| formula | symmetry | functional | remark | electronic DOS in a window of about ±0.2 eV centered on the Fermi energy [states/eV per atom] |
|---|---|---|---|---|
| V<sub>2</sub>OF<sub>5</sub> | C2 | r²SCAN | doubtful: the run may have ended in a false, metastable or unconverged electronic or spin state | 0.429 |